Q: What does HSE06 hybrid DFT give for Cu2CdSiSe4 (space group Pmn21)?
A: The calculated electronic band gap is 1.6 eV.